Simulation summary

Crystal & Space group & System & Theory & Remark & Result \\
\hline
carbon-depositing step CCCC* → CCC* + C* on silicon-terminated NbSi$_2$(10$\bar{1}$2) & - & - & harmonic transition-state theory on optB88-vdW//rev-vdW-DF2 & the same calculation in rev-vdW-DF2 missed its lab check on barriers; the surface itself rearranges; a lower minimum than the products' lies just after the saddle & log10 of the backward rate constant in s⁻¹ (300 °C, per site at unit coverages) 2.8 \\
amorphous In-Ga-O with In:Ga = 1:1 & - & 19 non-hydroxyl O atoms (those within 4 Å of the defect) at an O vacancy holding two H (charge +2; as one H on metal and a hydroxyl; the missing O was bonded to 2 In and 1 Ga; nearest metals Ga at 1.9 Å, In at 2.3 Å, In at 2.3 Å, Ga at 3.6 Å and In at 3.7 Å) & DFT-r2SCAN & not checked against measurements; a learned potential made the glass; without the cell's charged background, about 0.2 eV higher per unit of positive charge & mean initial-state O 1s binding-energy shift (relative to the same atoms without the defect) 0.21 eV \\
polar orthorhombic (Pca21) HfO2 with Er on 6.25% of the cation sites and compensating vacancies on 1.56% of the O sites & - & stress-free, one quasi-random Hf30Er2O63 cell, single domain, axis 1 the long one and 3 along the polarization as counted from fluorite & DFT-r2SCAN & not checked against measurements & elastic constant C44 90 GPa; elastic constant C55 81 GPa; elastic constant C66 121 GPa \\
InF3(01-12) & - & reaction In* + 3 F* + HCOOH(g) → In vacancy + InF2(HCOO)(g) + HF(g) at a top In atom (originally bonded to 6 F), 1.17 nm² cell & RPBE//r2SCAN+rVV10 & r2SCAN+rVV10 missed its lab check on which materials etch & overall reaction energy per atom removed 2.91 eV \\
monoclinic ZrO2 & P21/c & Nb on Zr's site next to interstitial H, charge 0, C1 symmetry, local vibrational mode: the highest of 3, mainly a stretch of Nb-H & DFT-r2SCAN & - & harmonic wavenumber 1903 cm-1; harmonic wavenumber (D in place of the defect's H) 1356 cm-1 \\
AlN(10$\bar{1}$0) slab with a single H adsorbed on every top-layer N and a single NH$_2$ on every top-layer Al & - & band of the bend of NH bonded to Al and Hf (mixed with the rock of NH2 bonded to Al; the lower in wavenumber of 2 such; one mode per cell) at the reacting site after the step N-H* + Hf(NMe2)4 → N-Hf(NMe2)3* + HNMe2, simulation cell of 0.9 nm² & DFT-PBEsol & not checked against measurements; the product may have lower forms & infrared intensity (per cell, field normal to the surface) 1.1 km/mol \\
acetylacetonate release SiI$_2$OC(CH$_3$)(CHC(CH$_3$)(O))* → acac* + SiI$_2$* on mixed Co/Si-terminated CoSi(100) & - & acac: acetylacetonate & r2SCAN+rVV10//rev-vdW-DF2 & not checked against measurements; an adsorbate has partly split; the slab's lower magnetic state isn't used & reaction energy (each species adsorbed separately) -0.25 eV \\
the aqueous cleavage of the Si-H bond of SiH(SiH3)2-H (a cluster model of silicon) by OH⁻ with N(CH3)4⁺ & - & 3 further explicit waters, etchant at 1 mol/L, its parts already together, associative path & ωB97M-V/C-PCM//B3LYP-D4 & this method missed its lab check; rough, as its top isn't a saddle & Gibbs energy barrier at 25 °C (largest rise from the reactants or any minimum reached first) 59.4 kJ/mol; log10 of the Eyring rate per bond in s⁻¹ (25 °C, 1 mol/L of preassociated etchant) 2.4 \\
beta-Si3N4 & P63/m & C on Si's site next to a vacancy of N, charge +1, on the N site with 3 Si at 1.73 Å, atom: N with 1 C at 1.40 Å and 2 Si at 1.82 to 1.84 Å, 1.4 Å from the defect & PBEsol ΔSCF on r2SCAN geometries & such values missed their lab check & core-level N 1s binding-energy shift (relative to the same site in the perfect crystal) 1.73 eV; core-level N 1s binding-energy shift (relative to the mean over N's sites in the perfect crystal) 1.82 eV \\
clean Rh(111) & - & surface Rh atom (bonded to 9 Rh, and to N of the adsorbate; 0.1 Å above the adsorbate-free surface's top heavy atom) beside intact adsorbed pyridine, 1.01 nm⁻² coverage & RPBE ΔSCF on r2SCAN+rVV10 geometries & its lab check passed, but had no case like this & core-level Rh 3d5/2 binding energy (from the Fermi level, calibrated to one measured line) 306.98 eV; core-level Rh 3d5/2 binding-energy shift (relative to the substrate's own line) -0.24 eV \\
a-SiO$_2$/a-InGaZnO$_4$ stack (model 2) & - & Zn atom (bonded to 5 O at 1.91 to 2.20 Å; 1.2 Å into the amorphous InGaZnO4 from the interface) in a stack & PBEsol ΔSCF on HSE06 geometries & atoms' shifts narrowly missed their lab check; one small model of the interface & core-level Zn 2p binding-energy shift (relative to the mean line inside the amorphous InGaZnO4) -0.19 eV; initial-state part of the Zn 2p shift (relative to the mean line inside the amorphous InGaZnO4) -0.32 eV; final-state (screening) part of the Zn 2p shift (relative to the mean line inside the amorphous InGaZnO4) 0.13 eV \\
OH-covered Cu$_2$O(100) (5.6 bridging OH per nm²), a model for native Cu oxide & - & reaction O-H* + butanal → O-(butanal·H)*, supercell area of 1.43 nm² & r2SCAN+rVV10 & - & Bader charge of the reacting H atom at the transition state 0.60 e; Bader charge of the reacting C atom at the transition state 0.94 e \\
bare C54-TiSi2(001) & - & Cl atom (in Cl2HSi; bonded to Si, and to Ti of the surface; one of 2 alike) of reacted SiHCl3 (split into Cl2HSi (on Si and Ti) and Cl (on Ti)), coverage 0.64 per nm² & RPBE ΔSCF on r2SCAN+rVV10 geometries & its lab check passed, but had no case like this; the thin slab distorts; the surface is metastable, as it has a lower form; other products may be lower & core-level Cl 2p3/2 binding energy (from the Fermi level, calibrated to one measured line) 200.14 eV \\
Ta & Im-3m & B on Ta's site & DFT-r2SCAN & not checked against measurements & formation energy relative to that of B's most stable site 1.93 eV \\
gaseous Al(tBu)Cl2 & - & name: (tert-butyl)dichloroaluminium & ωB97M-V without VV10//ωB97X-D3(BJ) & not checked against measurements & mean static electronic polarizability 15.2 Å³ \\
BH$_2$OC(CH$_3$)(CHC(CH$_3$)(O)) adsorbed on the Mo (111) facet & - & - & rev-vdW-DF2 & - & longest O-C bond length within the adsorbate 1.46 Å; longest C-C bond length within the adsorbate 1.52 Å \\